Calculated properties

clean, distorted cubic TaN(100) surface, surface Ta atom (bonded to 5 N, and to Si of the adsorbate; 0.6 Å below the adsorbate-free surface's top heavy atom) beside intact adsorbed SiCl4, adsorption density 0.65 nm⁻² by r²SCAN ΔSCF on r²SCAN+rVV10 geometries (remark: its lab check passed, but had no case like this; the thin slab distorts; the surface is metastable, as it has a lower form; partly dissociated, with a bond stretched by over 18%; the slab is probably too thin, so it may be 0.4 eV off; at best metastable, as a reacted form is lower) -> Ta 4f7/2 relative binding energy (substrate line set to zero) -0.15 eV, initial-state Ta 4f7/2 chemical shift referenced to the substrate signal -0.21 eV, final-state (screening) contribution to the Ta 4f7/2 binding energy shift from the substrate line 0.06 eV